| Compound | Case | Functional | Remark | ΔE_seg of the lowest-energy segregation site vs. the most stable bulk Cu site (negative = favourable) [eV] |
|---|---|---|---|---|
| Mn-decorated Σ9 (221)[1-10] symmetric tilt grain boundary in fcc Cu | number of solute atoms per unit GB area = 1.3 nm⁻² | PBEsol | the same calculation in r2SCAN missed its lab check | -0.04 |